formula	space group	functional	remark	E_form [eV per atom]
Cs2AcLaSeS3	Pm	HSE06	-	-2.06
La2AuCuGe2	P3m1	HSE06	doubtful: it includes the strain energy of another functional's geometry	-0.85
Ag₂Al₂Se₃Te	C2	LDA	doubtful: it includes the strain energy of another functional's geometry	-0.48
Li3TaS3Te	R3m	PBEsol	-	-1.03
SrAuSi	P63/mmc	r2SCAN	-	-0.71
InGa₃SbAs₃	Pm	PBEsol	-	-0.21
TaCoSi	Cmcm	BLYP	doubtful: it includes the strain energy of another functional's geometry	-0.39
KMgCdInSe₂S₂	C2	HSE06	-	-1.00
Al2SnSi3O11	P1	HSE06+D3(BJ)	-	-2.68
HfGaSi	Imma	r2SCAN	-	-0.19
Cu2AgC3N3S3	Cm	HSE06	-	0.14
SrAu₂AgGe	Imm2	rVV10	-	-0.44
Na₃H₂F	Immm	PBEsol	-	-1.04
CdGa₂Te₄	R-3m	LDA	-	-0.25
MgAl₂F₈	C2/m	r2SCAN+D3(BJ)	doubtful	-3.73
RbNa₅H₆	P-62m	SevenNet-l3i5 (machine-learned potential)	-	-0.11
GaAl₂PBi₂	Imm2	r2SCAN	-	-0.15
Ga₃SbS₃	Cm	r2SCAN+SOC	doubtful: it includes the strain energy of another functional's geometry	-0.59
YInO₃	Pna2₁	MACE-MPA-0 (machine-learned potential)	-	-2.67
Ti₃Nb₃Al₂C₄	P-3m1	PBEsol	-	-0.74
InB₄P₅	R3m	r2SCAN+SOC	-	-0.24
CdHg₂Zn₂Se₅	R3m	LDA	doubtful: it includes the strain energy of another functional's geometry	-0.40
CdHg₆Te₇	R3m	SG4	doubtful: it includes the strain energy of another functional's geometry	-0.15
CaAg2La	Fm-3m	HSE06	-	-0.30
GaAlNP	P3m1	SCAN+rVV10	-	-0.50
InAlB₂N₄	Pm	PET-OMAD-S (machine-learned potential)	-	-0.68
BaSrSn2Se4	P2/m	PET-OMat-S (machine-learned potential)	-	-1.19
CaYS₂	P6₃/mmc	MS2	doubtful: it includes the strain energy of another functional's geometry	-2.20
Ga₇P₃As₃Sb	R3m	r2SCAN	-	-0.42
La₂Pd₂GeAs	P-6m2	LAK	doubtful: it includes the strain energy of another functional's geometry	-1.12
Rb₂LaYO₄	P2/m	PBEsol	-	-2.74
Y₄N₂BrCl₅	Cm	r2SCAN	-	-2.43